A neutral As vacancy (site 2 of 2) in Al3N2As (space group P3m1) (48-atom cell, from the pure elements) was studied in r2SCAN+SOC (remark: doubtful: it includes the strain energy of another functional's geometry), where its formation enthalpy equals -0.29 eV. Within MACE-MPA-0 (machine-learned potential), Zn2Sn2GeO8 (space group #12) is found to have a shear modulus (VRH average) of 29.88 GPa, a Hill Young's modulus EH of 76.00 GPa, a ν_VRH of 0.272, a speed of sound (longitudinal, polycrystalline) of 4.226 km/s, a vt (polycrystal) of 2.366 km/s and a θD from elastic constants of 328.4 K. Cs4KAu5 (space group #123) was studied in WC, where its speed of sound (longitudinal, polycrystalline) equals 1.982 km/s, its vt (polycrystal) equals 1.129 km/s and its θD from elastic constants equals 115.7 K. Phosphorus replacing sulfur in Ga4Se3S (space group #12) (1 in 4) was studied in rVV10 (remark: doubtful: it relaxed to a cell whose proportions differ from the given one's by over 8%), where its net spin magnetisation per cell equals 0.545 μB and its highest spin magnetic moment among all atomic sites equals 0.103 μB. Within HSE06, Y3Sc4N7 (space group #166) is found to have a theoretical largest spacing between adjacent energy levels near the Fermi level of 0.890 eV and a theoretical occupied-unoccupied gap of 0.890 eV. Within SOGGA11, a neutral boron interstitial in MnCo2Ga4 (space group #123) (28-atom cell) (remark: doubtful) is found to have a net spin magnetisation per cell of 1.756 μB. LaAlWO6 (space group P312) was studied in PBEsol, where its V/N equals 12.7 A^3/atom. Hf2Te3Se3 (space group #6) was studied in rev-vdW-DF2, where its formation enthalpy equals -0.89 eV/atom. Within r2SCAN, the (110) surface of Pd5Cu4 (space group I4/mmm) (22.7 Å film) is found to have a theoretical band gap Eg of 0.00 eV. Within HSE03, a neutral Mo interstitial in WTiMo2S8 (space group Pmm2) (24-atom cell) (remark: doubtful: the cells may differ in a second way, such as a distortion that only some of them made, so their differences needn't come from the stated change) is found to have a DOS near EF (about ±0.4 eV) of 0.212 states/eV per atom. Mo substituting for Ta in TaSi2 (space group P3212) (1 in 9) was studied in r2SCAN, where its DOS near EF (about ±0.4 eV) equals 0.278 states/eV per atom. The (001) surface of In2HfCl2Br4 (space group C2/m) (17.9 Å film) was studied in OFR2, where its EA equals 3.51 eV.